First-principles data

rhombohedral Ag<sub>2</sub>LaZn [R-3m], (11-20) face, 11.4 Å film
functional: PET-OMAD-S (machine-learned potential)
surface energy γ: 0.9 J/m^2

TiIr3 [P63/mmc], (10-10) surface, 9.5 Å film
functional: SG4
remark: doubtful
DOS near E<sub>F</sub> (about ±0.2 eV): 0.939 states/eV per atom

orthorhombic BaCoSi<sub>2</sub> [Pmmn], point defect Ca<sub>Ba</sub>, 1 in 8
functional: HSE
DOS near E<sub>F</sub> (about ±0.4 eV): 0.414 states/eV per atom

In6AlP7 [R3m]
functional: GGA-PBEsol
theoretical widest band gap in the vicinity of the Fermi level: 0.785 eV
theoretical energy gap between occupied and unoccupied states: 0.785 eV

Mg8Au3Bi2 [Cmmm]
functional: SevenNet-l3i5 (machine-learned potential)
lowest zone-centre optic mode frequency (negative when imaginary): 28.38 cm^-1

monoclinic Co<sub>8</sub>RhTi<sub>3</sub> [P2/m]
functional: mBEEF
remark: doubtful
DOS near E<sub>F</sub> (about ±0.4 eV): 0.580 states/eV per atom
electron spin polarization in an energy window around E<sub>F</sub>: -82.42 %
maximum local spin moment: 1.557 μB

In<sub>2</sub>Te, (110) slab, about 12 Å thick
functional: r²SCAN
work function: 4.2 eV

orthorhombic Au<sub>2</sub>CoNi<sub>3</sub>Pd [Imm2]
functional: r²SCAN
DOS near E<sub>F</sub> (about ±0.4 eV): 1.002 states/eV per atom
electron spin polarization in an energy window around E<sub>F</sub>: -69.02 %
maximum local spin moment: 2.086 μB

monoclinic FeV<sub>11</sub> [C2/m], neutral point defect Va<sub>V</sub> (site 2 of 5), 24-atom cell
functional: r2SCAN+rVV10
DOS near E<sub>F</sub> (about ±0.4 eV): 1.264 states/eV per atom

Ga2Al2Te3Se3 [P1]
functional: GGA-PBEsol
effective mass of electrons: 0.21 m_e

Hg2NiTeO6 [R-3], Cd substituting for Hg, 1 in 8
functional: HSE
remark: not the ground state
theoretical widest band gap in the vicinity of the Fermi level: 1.892 eV
theoretical energy gap between occupied and unoccupied states: 1.892 eV
total spin magnetic moment of the cell: 8 μB
maximum local spin moment: 1.755 μB

Sc2ZnO4 [R3m], neutral Zn-on-Sc antisite (4-fold site), 28-atom cell
functional: LDA
total spin magnetic moment of the cell: 0.986 μB
maximum local spin moment: 0.117 μB